{"compound": "deposition of solid Mo from gaseous MoCl4 and BH3 by MoCl4 + 4 BH3 → Mo + 4 BH2Cl + 2 H2, with all other species gaseous", "method": "rev-vdW-DF2", "remark": "this method missed its lab check, putting depositions too far uphill", "ΔE_elec of reaction [eV]": -3.35, "reaction free energy at 200 °C with each gas at 1 bar [eV]": -3.90, "reaction free energy at 300 °C with each gas at 1 bar [eV]": -4.00, "reaction free energy at 400 °C with each gas at 1 bar [eV]": -4.10}
{"compound": "reaction 3 Al(CH3CH(CH2)CH3)3(g) + 4 Ti(CH3)Cl3(g) → Al3Ti(s) + 3 TiCl4(g) + 5/2 CH3CH(CH3)CH3(g) + 13/2 CH3C(CH2)CH3(g) + 4 CH4(g)", "method": "r2SCAN+rVV10//rev-vdW-DF2", "remark": "this method missed its lab check, putting depositions too far uphill", "ΔE_elec of reaction [eV]": -1.14, "reaction free energy at 200 °C with each gas at 1 bar [eV]": -7.15, "reaction free energy at 300 °C with each gas at 1 bar [eV]": -8.33, "reaction free energy at 400 °C with each gas at 1 bar [eV]": -9.49}
{"compound": "reaction 4/3 AlH3(N(CH3)3)(g) + IrCl(CO)3(g) → IrAl(s) + 1/3 AlCl3(g) + 4/3 N(CH3)3(g) + 3 CO(g) + 2 H2(g)", "method": "optB88-vdW//rev-vdW-DF2", "remark": "this method missed its lab check, putting depositions too far uphill", "ΔE_elec of reaction [eV]": -0.72, "reaction free energy at 200 °C with each gas at 1 bar [eV]": -3.55, "reaction free energy at 300 °C with each gas at 1 bar [eV]": -4.09, "reaction free energy at 400 °C with each gas at 1 bar [eV]": -4.63}
{"compound": "the reaction TaBr5(g) + 2 SiCl4(g) + 13/2 H2(g) → TaSi2(s) + 5 HBr(g) + 8 HCl(g)", "method": "RPBE//rev-vdW-DF2", "remark": "this method missed its lab check, putting depositions too far uphill", "ΔE_elec of reaction [eV]": 7.86, "reaction free energy at 200 °C with each gas at 1 bar [eV]": 5.13, "reaction free energy at 300 °C with each gas at 1 bar [eV]": 4.57, "reaction free energy at 400 °C with each gas at 1 bar [eV]": 4.02}